Calculated properties

CsCr₂OsO₆ [P6₃22, hexagonal]; the RPA on the spins' coupling (on r2SCAN+U's orbitals); RPA ferromagnetic stabilization energy: -33 meV per magnetic atom
alpha-Sr₂VO₄; the RPA on the spins' coupling (on r2SCAN+U's orbitals); RPA ferromagnetic stabilization energy: -62 meV per magnetic atom; exchange coupling J through a single anion (RPA): -15.6 meV
Ba2BiFeO6 [Fm-3m]; the RPA on the spins' coupling (on r2SCAN+U's orbitals); RPA ferromagnetic stabilization energy: -97 meV per magnetic atom
Sc₂VTe₄ [Cm, monoclinic]; the RPA on the spins' coupling (on r2SCAN+U's orbitals); RPA ferromagnetic stabilization energy: -11 meV per magnetic atom
RbFeO₂ [P2₁2₁2₁, orthorhombic]; the RPA on the spins' coupling (on r2SCAN+U's orbitals); RPA ferromagnetic stabilization energy: -328 meV per magnetic atom; exchange coupling J through a single anion (RPA): -81.9 meV
Mn₂SiTe₄ [I4̄, tetragonal]; the RPA on the spins' coupling (on r2SCAN+U's orbitals); RPA ferromagnetic stabilization energy: -34 meV per magnetic atom; exchange coupling J through a single anion (RPA): -8.5 meV
Li₆Mn₂ON₂S [P4mm, tetragonal]; the RPA on the spins' coupling (on r2SCAN+U's orbitals); RPA ferromagnetic stabilization energy: -914 meV per magnetic atom
V₂SiO₄ [Imma, orthorhombic]; the RPA on the spins' coupling (on r2SCAN+U's orbitals); RPA ferromagnetic stabilization energy: -244 meV per magnetic atom
CuOsO₃ [C2/m, monoclinic]; the RPA on the spins' coupling (on r2SCAN+U's orbitals); RPA ferromagnetic stabilization energy: -301 meV per magnetic atom
Ag₂NiCrF₇ weberite; the RPA on the spins' coupling (on r2SCAN+U's orbitals) (remark: too small to rank the orders); RPA ferromagnetic stabilization energy: -1 meV per magnetic atom
Cu₃Cr₂F₁₇ [C2/m, monoclinic]; the RPA on the spins' coupling (on r2SCAN+U's orbitals); RPA ferromagnetic stabilization energy: -87 meV per magnetic atom; RPA stabilisation of the most favourable antiparallel state with respect to the ferromagnet: 87 meV per magnetic atom
Ga₂Mo₄O₉ [P3̄c1, trigonal]; the RPA on the spins' coupling (on r2SCAN+U's orbitals); RPA ferromagnetic stabilization energy: -417 meV per magnetic atom
kamiokite (Fe₂Mo₃O₈); the RPA on the spins' coupling (on r2SCAN+U's orbitals); RPA ferromagnetic stabilization energy: -8 meV per magnetic atom; exchange coupling J through a single anion (RPA): -2.6 meV
AlCr₇O₁₂ [P3, trigonal]; the RPA on the spins' coupling (on r2SCAN+U's orbitals); RPA ferromagnetic stabilization energy: -102 meV per magnetic atom
Fe(OH)Br [C2/m, monoclinic]; the RPA on the spins' coupling (on r2SCAN+U's orbitals); RPA ferromagnetic stabilization energy: -4 meV per magnetic atom
NiCo5O12 [C2/m]; the RPA on the spins' coupling (on r2SCAN+U's orbitals); RPA ferromagnetic stabilization energy: -55 meV per magnetic atom